Computed values

We ran PET-MAD-S 1.6+D3(BJ) (machine-learned potential) on BiSbS2F2 [Pmn2_1, no. 31] (remark: doubtful: the cell and its end members may not have kept one structure) and found that its mixing energy relative to BiSF and SbSF in the Pnma structure is 5.712 meV atom⁻¹. We ran r2SCAN+D3(BJ) on BiSb3S4F4 [Pm] (remark: doubtful: the cell and its end members may not have kept one structure) and found that its mixing energy relative to BiSF and SbSF in the Pnma structure is 3.559 meV atom⁻¹.